Computed values

When ReB2-type MnB₂ is calculated with r2SCAN meta-GGA, the magnetic moment is 0.00 μB/atom. Experiment gives MnB2 (P6/mmm) a saturation moment per atom of 0.19 μB (per Mn atom, corrected for Mn3B4 impurity). When Au₂Al₃ (P3̄m1) is calculated with r2SCAN+rVV10, the magnetic moment is 0.00 μB/atom. When AuMo₃Te₃ (P6₃/m) is calculated with r2SCAN+rVV10, the magnetic moment is 0.00 μB/atom. We ran r2SCAN meta-GGA on Zn2SiAs2Se (I-4m2) and found that its magnetic moment is 0.00 μB/atom. When YMg₉ (R3̄m) is calculated with r2SCAN meta-GGA, the magnetic moment is 0.00 μB/atom. We ran r2SCAN+rVV10 on Li7MgCu4Ge4 (P-43m) and found that its magnetic moment is 0.00 μB/atom. When Co₃SnGe₂ (P6̄2m) is calculated with r2SCAN meta-GGA, the magnetic moment is 0.00 μB/atom. We ran DFT (PBEsol) on Ti₄MoC₅ (I4/m) and found that its magnetic moment is 0.00 μB/atom.